compound  symmetry  method  result
C15H16INO3  P2_1  r2SCAN+rVV10  carbon 2p occupation number per atom 2.8; centroid of the occupied C 2p PDOS (E_VBM = 0) -4.47 eV; hydrogen 1s occupation number per atom 0.7; centroid of the occupied H 1s PDOS (E_VBM = 0) -5.00 eV; oxygen 2p occupation number per atom 4.5; centroid of the occupied O 2p PDOS (E_VBM = 0) -3.51 eV
triple perovskite NaBa3Ir2O9  P6_3/mmc  DFT-r2SCAN  nearest-neighbour Ir–O distance 1.88 Å; nearest-neighbour Na–O distance 2.23 Å; nearest-neighbour Ba–O distance 2.94 Å
KZnP  P-6m2  r2SCAN+rVV10  me* (∥ ab) 0.53 m_0; electron m* (∥ c) 0.61 m_0
BiGa(SeO3)3  P2_12_12_1  r2SCAN shifted to the HSE06 gap  direct absorption edge (α = 1 μm⁻¹) 5.13 eV; calculated absorption onset energy minus bandgap 0.06 eV; direct absorption edge (α = 10 μm⁻¹) 5.38 eV; α at 589 nm (direct transitions only) 0.00 per μm; ideal PCE at 0.5 μm absorber thickness (direct transitions only) 0.0 %
Sr2SnS4  P21/c  r2SCAN+rVV10  EFG Vzz (Sn) -5.21 ×10²¹ V/m²; Sn-site field-gradient asymmetry parameter 0.75
Y2RuIrZn  Imm2  DFT-r2SCAN  average volume per atom 19.9 Å³ per atom
Ca3Cu3Ga8  Immm  DFT-r2SCAN  E_form -0.42 eV per atom
Zr4C3As  P6_3/mmc  DFT-r2SCAN  EFG Vzz (As) -5.13 ×10²¹ V/m²; As-site field-gradient asymmetry parameter 0.00; magnitude of CQ(As) 38.6 MHz; highest ν_NQR(As) 19.3 MHz